1. Ir3Sn4 [Pnma], (201) surface: DFT-PBEsol γ_surf 1.16 J/m2
2. Ga3Cu2Y [P6/mmm], (11-21) facet: r2SCAN+rVV10 γ_surf 1.32 J/m2
3. AlGd3O6 [Cmc2_1], (221) facet: r2SCAN+rVV10 (remark: may be polar) γ_surf 1.44 J/m2
4. NbS3-HP [P21/m], (20-1) surface: rev-vdW-DF2 γ_surf 0.32 J/m2
5. Ta2CuTe4 [Pm], (001) facet: DFT (r2SCAN) γ_surf 0.30 J/m2
6. AuReNb6 [Pm-3], (211) facet: DFT (r2SCAN) γ_surf 2.66 J/m2
7. CsCl-type OsZr, (211) facet: DFT (r2SCAN) γ_surf 2.72 J/m2
8. Ti2Ca2BaO7 [I4/mmm], (101) facet: DFT (r2SCAN) γ_surf 1.09 J/m2
9. Ga15NiSi16O48 [P31m], (0001) facet: DFT (r2SCAN) γ_surf 1.04 J/m2
10. IrMoTi2 [Fm-3m], (211) facet: r2SCAN+rVV10 γ_surf 3.17 J/m2
11. A15 V3Si [Pm-3n], (221) facet: DFT (r2SCAN) γ_surf 2.63 J/m2
12. Co3Y2Si [R-3m], (01-12) facet, treated as non-magnetic: DFT-PBEsol γ_surf 1.69 J/m2
13. IrTaSi [Pnma], (112) facet: r2SCAN+rVV10 γ_surf 2.76 J/m2
14. TiZr2N [Immm], (001) facet: DFT-PBEsol γ_surf 1.90 J/m2
15. IrMn3 [P6_3/mmc], (10-13) facet: DFT (r2SCAN) γ_surf 1.93 J/m2
16. Sc2Se3O9 [P6_3/m], (10-11) facet: DFT (r2SCAN) γ_surf 0.39 J/m2
17. Zr5Ge4 [Pnma], (101) facet: DFT (r2SCAN) γ_surf 1.66 J/m2
18. AlNi4Fe3 [I4/mmm], (116) facet: DFT (r2SCAN) γ_surf 2.31 J/m2
19. Ag3BeTe4 [I-42m], (105) surface: DFT (r2SCAN) γ_surf 0.21 J/m2
20. Al31W [Pm-3m], (100) facet: DFT (r2SCAN) γ_surf 1.09 J/m2
21. PdLi2Br4 [Cmce], (010) facet: r2SCAN+rVV10 γ_surf 0.24 J/m2
22. Ca2BaI6 [P-31m], (11-22) facet: DFT (r2SCAN) γ_surf 0.22 J/m2
23. TiGeTe6 [C2/m], (100) surface: r2SCAN+rVV10 γ_surf 0.17 J/m2
24. Ga2BeSm2O7 [P-42_1m], (102) facet: DFT (r2SCAN) (remark: perhaps lowered by a distortion) γ_surf 1.46 J/m2
25. In2NbTi3N2 [P3m1], (10-11) facet: DFT (LDA) γ_surf 1.99 J/m2
26. pyrochlore Hf2La2O7, (111) facet: r2SCAN+rVV10 (remark: may be polar) γ_surf 1.76 J/m2
27. Bi5SnPt3 [P31m], (0001) facet: DFT-PBEsol γ_surf 0.31 J/m2
28. cubic spinel Cr2CdO4, (100) facet: r2SCAN+U (remark: may be polar) γ_surf 1.71 J/m2
29. HoNaTe2 [R-3m], (10-17) facet: r2SCAN+rVV10 γ_surf 0.49 J/m2
30. CePdSb [P63/mmc], (10-13) surface: DFT (r2SCAN) (remark: perhaps lowered by a distortion) γ_surf 0.94 J/m2
31. Cu16Hg7OsSi8Te24S8 [Cm], (110) surface: r2SCAN+rVV10 γ_surf 0.46 J/m2
32. Mo8ClF47 [I4mm], (111) facet: r2SCAN+rVV10 γ_surf 0.04 J/m2